Calculated properties

Ba2SiO4 [Cmc21] / GGA-PBE / ρ: 4.90 g/cm^3 / E$_{compound}$ − E$_{competing}$ phases: 72 meV per atom / atomisation energy per atom: 5.88 eV atom⁻¹; vs measured: Ba2SiO4 (Pnma): density 5.48 g/cm³ (Eu2+-activated phosphor)
MgHfF$_6$ [R$\bar{3}$] / r²SCAN / ρ: 4.32 g/cm^3 / E$_{compound}$ − E$_{competing}$ phases: -12 meV per atom / atomisation energy per atom: 5.67 eV atom⁻¹
Ta$_{10}$Ni$_3$Ge$_3$ [Fmm2] / r²SCAN / ρ: 14.43 g/cm^3 / E$_{compound}$ − E$_{competing}$ phases: 26 meV per atom / atomisation energy per atom: 6.90 eV atom⁻¹ / density of states at the Fermi energy: 0.56 per eV per atom
MgVO3 [Cmcm] / r²SCAN / ρ: 2.95 g/cm^3 / E$_{compound}$ − E$_{competing}$ phases: -1 meV per atom / atomisation energy per atom: 5.80 eV atom⁻¹
CdFe(CO$_3$)$_2$ [P$\bar{1}$] / r²SCAN+U / ρ: 4.51 g/cm^3 / E$_{compound}$ − E$_{competing}$ phases: -1 meV per atom
LuScO$_3$ [R3c] / r²SCAN / ρ: 7.10 g/cm^3 / E$_{compound}$ − E$_{competing}$ phases: 39 meV per atom / atomisation energy per atom: 7.20 eV atom⁻¹
NiZrF$_6$ [R$\bar{3}$] / r²SCAN+rVV10 / ρ: 4.17 g/cm^3 / E$_{compound}$ − E$_{competing}$ phases: 39 meV per atom / atomisation energy per atom: 5.40 eV atom⁻¹
AgCr$_2$Te$_3$I [R$\bar{3}$m] / r²SCAN / ρ: 6.07 g/cm^3 / E$_{compound}$ − E$_{competing}$ phases: 41 meV per atom / atomisation energy per atom: 2.94 eV atom⁻¹ / density of states at the Fermi energy: 0.18 per eV per atom
InMoF$_4$ [I4$_1$md] / r²SCAN+U / ρ: 4.59 g/cm^3 / E$_{compound}$ − E$_{competing}$ phases: 138 meV per atom
La$_2$GeBr$_2$ [P$\bar{3}$m1] / GGA-PBE / ρ: 4.60 g/cm^3 / atomisation energy per atom: 4.53 eV atom⁻¹
oxyvanite (V$_3$O$_5$) / r²SCAN+U / ρ: 4.72 g/cm^3 / E$_{compound}$ − E$_{competing}$ phases: 21 meV per atom / density of states at the Fermi energy: 0.12 per eV per atom; vs measured: V3O5 (low-temperature phase, P2/c): density 4.72 g/cm³ (298 K, calculated from X-ray cell)
FeCrVO7 [P-1] / r²SCAN+U / ρ: 3.27 g/cm^3 / E$_{compound}$ − E$_{competing}$ phases: -8 meV per atom
Cs$_2$SiF$_6$ [Fm$\bar{3}$m] / r²SCAN / ρ: 3.86 g/cm^3 / E$_{compound}$ − E$_{competing}$ phases: -89 meV per atom / atomisation energy per atom: 4.69 eV atom⁻¹
HoScO$_2$Cl$_2$ [P2$_1$/m] / r²SCAN+rVV10 / ρ: 4.52 g/cm^3
orthorhombic AgInS$_2$ / GGA-PBE / ρ: 4.71 g/cm^3 / E$_{compound}$ − E$_{competing}$ phases: -47 meV per atom / atomisation energy per atom: 3.18 eV atom⁻¹; vs measured: AgInS2 (chalcopyrite, I-42d): density 4.97 g/cm³
U$_2$Si [Pnma] / r²SCAN / ρ: 13.26 g/cm^3 / atomisation energy per atom: 5.51 eV atom⁻¹ / density of states at the Fermi energy: 1.43 per eV per atom